Simulation summary

HSE06 run on hawleyite (CdS), Ru interstitial (remark: a lower state may be missing; less sure for a partly filled d or f shell; a charge may not be stable; this method missed its lab check) finished: (+3/+2) level relative to the valence band maximum = 0.08 eV, (+3/+2) level's depth below the conduction band minimum = 2.03 eV